Computed values

crystal & space group & method & remark & Weiss temperature [K] & expt. \\
\hline
VRhPd & I4mm & r²SCAN & - & -52 & - \\
C8H20Cu3N2O14P4 & P-1 & r²SCAN+rVV10 & - & -39 & - \\
Cr2Zn9Ga3 & P-3m1 & r²SCAN & - & -2290 & - \\
CuZn4(TeO3)4Cl2 & P-1 & r²SCAN+U & - & -2.4 & - \\
C18H20CuN4O6 & P-1 & r²SCAN+rVV10 & - & -0.73 & - \\
TiBrCl & Pmn2_1 & r²SCAN+U+rVV10 & - & -147 & - \\
K3NiO2 & P4_12_12 & r²SCAN & - & 2.8 & - \\
In2CrF6 & P-1 & r²SCAN+U & - & -2.7 & - \\
InGa2CrS6 & C2/c & r²SCAN & - & 56 & - \\
CsTl2CuCl5 & I422 & r²SCAN+U+rVV10 & - & -23 & - \\
Mg2VSbO6 & R3 & r²SCAN & - & -21 & - \\
SrGd2O4 & Pnma & r²SCAN & - & -20 & Curie-Weiss temperature -6 K (orthorhombic) \\
BaNi3V2O8(OH)2 & R-3m & r²SCAN+U & Some of its fitted couplings may be false, so none of these values can be relied on & -4.4 & - \\
ZrTiMoO6 & Pc & r²SCAN+U & - & 9.6 & - \\
AgMg3(CO3)4 & C2 & r²SCAN & - & 0.81 & - \\
CuS2O6F2 & P-1 & r²SCAN+U+rVV10 & - & -1.0 & - \\
Y2ScCrS6 & P21/c & r²SCAN & Some of its fitted couplings may be false, so none of these values can be relied on & -2.1 & - \\
CuNi2(PO4)2 & P-1 & r²SCAN+U & - & -35 & - \\
GdHSe & P-6m2 & r²SCAN & - & -28 & - \\
V6AlSb & Amm2 & r²SCAN & - & -132 & - \\
BaCo2N2 & I4/mcm & r²SCAN & With all its spins parallel, the crystal lies 1.4 meV per spin above this order in r2SCAN, which is far less than in the model. So its spins don't follow the model, and none of these values can be relied on & -760 & - \\
YTiO3 & Cc & r²SCAN+U & - & -0.90 & YTiO3 (Pnma): Curie-Weiss temperature 33 K (magnetic susceptibility) \\
Ag2MoCl6 & P-1 & r²SCAN+U+rVV10 & - & 9.5 & - \\
K2CoCl2F2 & C2/m & r²SCAN+U & - & 7.3 & - \\